Calculated properties

With r2SCAN meta-GGA, we obtain for Au$_8$InGe$_2$ [C2/m, no. 12] a Ge 4s PDOS per atom integrated over occupied states of 1.7, a DOS-weighted average of E − E$_F$ over occupied Ge 4s states of -8.12 eV, a Ge 4p PDOS per atom integrated over occupied states of 2.7 and a DOS-weighted average of E − E$_F$ over occupied Ge 4p states of -4.18 eV. With r2SCAN+rVV10, we obtain for Cs$_2$Rb$_5$O$_2$Br$_3$ [I4/mmm, no. 139] a Br 4p PDOS per atom integrated over occupied states of 5.8 and a VBM-referenced center of mass of the occupied Br 4p partial DOS of -3.99 eV. Calculations on langasite-type Sr$_3$Fe$_3$SbSi$_2$O$_{14}$ with r2SCAN+U yield a Fe 3d PDOS per atom integrated over occupied states of 5.7, a VBM-referenced center of mass of the occupied Fe 3d partial DOS of -5.14 eV, a Sb 5s PDOS per atom integrated over occupied states of 0.7, a VBM-referenced center of mass of the occupied Sb 5s partial DOS of -7.66 eV, a Sb 5p PDOS per atom integrated over occupied states of 1.0 and a VBM-referenced center of mass of the occupied Sb 5p partial DOS of -4.34 eV. With r2SCAN meta-GGA, we obtain for Y3Pd2Sn3 [Cmcm] a Sn 5p PDOS per atom integrated over occupied states of 3.0 and a DOS-weighted average of E − E$_F$ over occupied Sn 5p states of -2.68 eV.